{"compound": "KHgCl3", "space_group": "No. 221", "system": "under 0.5 GPa pressure", "method": "r²SCAN", "density of states N(E) averaged over approximately E_F ± 0.2 eV [states/eV per atom]": 0.036}
{"compound": "GdPt2Si2", "space_group": "No. 139", "method": "r2SCAN+D3(BJ)-ATM", "density of states N(E) averaged over approximately E_F ± 0.2 eV [states/eV per atom]": 0.553, "spin polarization ratio near the Fermi energy [%]": -14.12, "largest on-site spin moment [Bohr magnetons]": 7.071}
{"compound": "Sr2InMnO5F", "space_group": "Pmmm", "method": "GGA-PBE", "remark": "not the ground state; doubtful", "density of states N(E) averaged over approximately E_F ± 0.2 eV [states/eV per atom]": 0.150, "spin polarization ratio near the Fermi energy [%]": 92.78}
{"compound": "ScInAl2As4", "space_group": "No. 123", "method": "GGA-PBE", "density of states N(E) averaged over approximately E_F ± 0.2 eV [states/eV per atom]": 0.316}
{"compound": "WMo2", "space_group": "No. 12", "system": "under +5.4% shear between [010] and [001]", "method": "r²SCAN", "density of states N(E) averaged over approximately E_F ± 0.2 eV [states/eV per atom]": 0.505, "strain energy per atom [meV atom⁻¹]": 22.06, "σ_shear [GPa]": 8.219}
{"compound": "MoWO5", "space_group": "No. 107", "method": "SCAN", "density of states N(E) averaged over approximately E_F ± 0.2 eV [states/eV per atom]": 0.381}
{"compound": "Pb2HfNbO6", "space_group": "No. 123", "system": "under 5 GPa pressure", "method": "GGA-PBE", "density of states N(E) averaged over approximately E_F ± 0.2 eV [states/eV per atom]": 0.373}
{"compound": "Pt2GeSi", "space_group": "No. 31", "method": "GGA-PBE", "density of states N(E) averaged over approximately E_F ± 0.2 eV [states/eV per atom]": 0.251}
{"compound": "FeCoPtNi", "space_group": "No. 47", "method": "GGA-PBEsol", "density of states N(E) averaged over approximately E_F ± 0.2 eV [states/eV per atom]": 0.731, "avg. Fermi velocity v_F [10⁵ m/s]": 3.662, "spin polarization ratio near the Fermi energy [%]": -39.54, "largest on-site spin moment [Bohr magnetons]": 2.846}
{"compound": "TiTaNbRu3", "space_group": "No. 38", "method": "GGA-PBE", "density of states N(E) averaged over approximately E_F ± 0.2 eV [states/eV per atom]": 0.780}
{"compound": "Ru3Pb2Se2", "space_group": "No. 166", "method": "AM05", "density of states N(E) averaged over approximately E_F ± 0.2 eV [states/eV per atom]": 1.064, "spin polarization ratio near the Fermi energy [%]": -21.53, "largest on-site spin moment [Bohr magnetons]": 0.306}
{"compound": "L12 TiPt3", "space_group": "Pm-3m", "method": "GGA-PBE", "remark": "doubtful", "density of states N(E) averaged over approximately E_F ± 0.2 eV [states/eV per atom]": 0.374}
{"compound": "HfTiSi4", "space_group": "No. 38", "system": "-1.2% uniaxial strain parallel to [100]", "method": "GGA-PBEsol", "density of states N(E) averaged over approximately E_F ± 0.2 eV [states/eV per atom]": 0.233, "strain energy per atom [meV atom⁻¹]": 1.829, "uniaxial tensile stress (negative in compression) [GPa]": -3.027}
{"compound": "Co4NiGe", "space_group": "P-6m2", "system": "at 5 GPa", "method": "r²SCAN", "density of states N(E) averaged over approximately E_F ± 0.2 eV [states/eV per atom]": 0.942, "spin polarization ratio near the Fermi energy [%]": -63.36, "largest on-site spin moment [Bohr magnetons]": 1.883}
{"compound": "V3RuCo2Si3", "space_group": "No. 44", "system": "ε_biax = +1.2% in the (001) plane", "method": "PW91", "density of states N(E) averaged over approximately E_F ± 0.2 eV [states/eV per atom]": 0.534}
{"compound": "Mn2NCl", "space_group": "No. 115", "method": "SCAN", "density of states N(E) averaged over approximately E_F ± 0.2 eV [states/eV per atom]": 0.695, "avg. Fermi velocity v_F [10⁵ m/s]": 2.267, "spin polarization ratio near the Fermi energy [%]": -12.17, "largest on-site spin moment [Bohr magnetons]": 3.134}